DFT results

MgSn2 (space group C2/m)
functional: BLYP
average DOS within approximately ±0.2 eV of the Fermi level: 0.399 states/eV per atom

V4Mo, (0001) surface slab, ~9 Å thick ({111} of the parent cubic lattice)
functional: vdW-DF3-opt1
average DOS within approximately ±0.2 eV of the Fermi level: 1.516 states/eV per atom